First-principles data

* MgO (space group Fm-3m), Ti on Mg's site next to a vacancy of O, charge -1, spin 3/2, about C4v symmetry, nucleus: Mg with 5 O at 2.12 to 2.13 Å, 3.92 Å from the atom with the most spin: r2SCAN on HSE06 geometries quadrupole coupling eQVzz/h of ²⁵Mg 0.28 MHz, net spin on the atom (in its Voronoi cell) -0.061 electrons